First-principles data

Y<sub>2</sub>CuSe (space group Cmcm) by LDA (remark: doubtful: it includes the strain energy of another functional's geometry) → formation enthalpy -1.05 eV/atom
MoTlO4 (space group Cmmm) by r2SCAN → calculated band gap 0.00 eV